Simulation summary

When the reaction Al(CH3CH(CH2)CH3)3* → Al(CH3CH(CH2)CH3)2* + CH3CH(CH2)CH3* on Al/Ni-terminated NiAl(110) precovered with 1.2 iPr-dad per nm² (1.64 nm² cell, iPr-dad: 1,4-diisopropyl-1,4-diazabutadiene) is calculated with RPBE//rev-vdW-DF2 (remark: it binds differently on the clean surface), the transition-state destabilisation relative to the clean surface, both energies referenced to the gas (positive = less stable) is 1.67 eV.
We ran PBEsol ΔSCF on r2SCAN+rVV10 geometries on an F atom (bonded to Si; one of 2 alike) of intact adsorbed SiF2 on Si(100)-(2×1), with one OH and one H on each dimer, and every OH on the same side of the row (coverage 0.85 per nm²) (remark: its lab check passed, but had no case like this; the surface is metastable, as it has a lower form; at best metastable, as a reacted form is lower) and found that its F 1s BE (vs. E_vac of the adsorbate-free surface, one-point calibration to experiment) is 689.77 eV.
We ran B2GP-PLYP-D3(BJ)//ωB97X-D3(BJ) on the gas-phase dissociative electron attachment e⁻ + LaH(OEt)2 → La(OEt)2⁻ + H (remark: not checked against measurements) and found that its 0 K thermochemical threshold energy is 2.04 eV.
When the etch step CH3F(g) → CH3 (on 1 O) + F (on 1 Hf), with the surface's O-Hf formed, and Hf-O parted (CH3F breaking its C-F bond) on bare amorphous HfO2 (1.19 nm² cell) is calculated with ωB97M-V//r2SCAN+rVV10 (remark: not checked against measurements; one patch of a glass that a learned potential made), the ΔE‡ relative to the adsorbed state is 1.13 eV, the TS energy relative to separated reactants is 0.05 eV and the reverse activation barrier, Ea,rev is 2.01 eV.
When phosphorus on the silicon sublattice at the Si core of a basal 90° Shockley partial in SiC in P63mc (4H polytype, Burgers vector 1/3⟨1-100⟩, line along ⟨11-20⟩, glide plane (0001), core structure: glide set, with the single-period reconstruction, one defect per 12.3 Å of line) is calculated with DFT (r2SCAN) (remark: this method missed its lab check in Si), the binding energy to the dislocation in charge state +1 (positive = attractive) is 0.61 eV.
When Mo_1 on W(211) is calculated with transition-state theory on PBEsol (remark: the same calculation in r2SCAN+rVV10 missed its lab check on barriers; the prefactor is assumed, and may be tenfold off), the atomic exchange rate per path, adatom with surface atom, at 25 °C is 7.5e-20 s⁻¹.
We ran LAK with a full core hole on r2SCAN geometries on an O atom (neighbours Ga at 1.89 Å (which has 3 O), Ga at 1.98 Å (5 O), Ga at 2.06 Å (5 O); 3.02 Å from the defect) at an O vacancy (charge 0; the missing O was bonded to 3 Ga and 1 Zn; nearest metals Ga at 1.4 Å, Ga at 1.8 Å, Zn at 2.6 Å, Ga at 2.8 Å and Ga at 3.5 Å) in Ga-Zn-O in the amorphous phase (Ga:Zn at. ratio 5:1) (1 eV broadening, energy scale calibrated to ZnO's measured peak) (remark: such values missed their lab check; a learned potential made the glass; includes a lasting rearrangement of the glass) and found that its O K-edge absorption onset at a cross section of 0.25 Mb is 531.80 eV, its O K-edge absorption centroid position in the 528–548 eV window is 538.70 eV, its X-ray absorption peak energy Ep (O K edge, 1st of 3 peaks) is 534.3 eV, its energy of the 2nd of 3 peaks in the O K-edge XANES is 539.3 eV and its position of the 3rd of 3 oxygen K-edge X-ray absorption peaks is 546.8 eV.
We ran HSE06 on r2SCAN geometries on a Zn atom (bonded to 4 O; 3.83 Å from the defect) at interstitial H (charge -1; as H on metal; nearest metals In at 1.9 Å, In at 2.0 Å, In at 3.0 Å, Zn at 3.5 Å and Zn at 3.6 Å) in amorphous In-Ga-Zn oxide (In:Ga:Zn = 2:1:3) (remark: such values missed their lab check; a learned potential made the glass; usually not the lowest form at this charge; includes a lasting rearrangement of the glass) and found that its ⁶⁷Zn quadrupolar coupling constant C_Q is 40.1 MHz.
When a freestanding 1.86 nm thick membrane with (110) surface orientation, made of RuSi in Pm-3m (9 atomic layers, 300 K, current along [001], by projection on atomic spheres) is calculated with DFT (r2SCAN), the relative contribution of atomic layer 1 from the top (ruthenium and silicon) to the ballistic conductance is 20.7 %, the relative contribution of atomic layer 2 from the top (ruthenium and silicon) to the ballistic conductance is 9.8 %, the relative contribution of atomic layer 3 from the top (ruthenium and silicon) to the ballistic conductance is 8.8 %, the relative contribution of atomic layer 4 from the top (ruthenium and silicon) to the ballistic conductance is 7.3 % and the relative contribution of atomic layer 5 from the top (ruthenium and silicon) to the ballistic conductance is 6.9 %.
When Li on Zn's site next to Li on Zn's site in wurtzite ZnO in P63mc (in its lowest form at each charge) is calculated with hybrid DFT (HSE06) (remark: not checked against measurements), the CTL (0/-1) referenced to the valence band edge, cell volume changed hydrostatically by -1.5% is 0.616 eV, the CTL (0/-1) referenced to the valence band edge, cell volume changed hydrostatically by +1.5% is 0.766 eV, the (0/-1) charge transition level above the VBM at -2% biaxial strain in the (001) plane is 0.594 eV, the (0/-1) charge transition level above the VBM at +2% biaxial strain in the (001) plane is 0.802 eV, the defect level E(0/-1) − Ev in the most stable orientation, uniaxially stressed along [100] to -1% strain is 0.700 eV and the defect level E(0/-1) − Ev in the most stable orientation, uniaxially stressed along [100] to +1% strain is 0.718 eV.
We ran rev-vdW-DF2//r2SCAN+rVV10 on the reaction HF(g) → F(surface) + 1/2 H2(g) on Ir(111) carrying 0.25 ML fcc-site O in a (2×2) overlayer, with 11.8 F atoms per nm² adsorbed (1.02 nm² cell) (remark: r2SCAN+rVV10 missed its lab check; a rebuilt layer, which a real surface needn't reach; r2SCAN+rVV10's magnetism here may be an artefact) and found that its avg. reaction energy, zero to current coverage is 0.58 eV.
When Pd_Zn in ordered ZnSe0.25S0.75 in P-43m (an ordered alloy) is calculated with DD-RSH-CAM, the zero-phonon energy for hole capture at a centre of charge -1 is 1.85 eV, the relaxation energy E_rel (hole capture, initial charge -1) is 0.32 eV, the average phonon energy ⟨ħω⟩ for hole trapping at a defect of charge -1 is 30 meV, the lower bound on the HR factor for hole capture at charge -1 is 10.6, the classical hole capture barrier (q = -1) is 1.85 eV and the photoluminescence peak energy for radiative recombination of a valence-band hole with the defect in charge state -1 is 1.54 eV.